| compound | space group | functional | E_form [eV atom⁻¹] |
|---|---|---|---|
| KMgSiP₂ | C2/m | r2SCAN+rVV10 | -0.6 |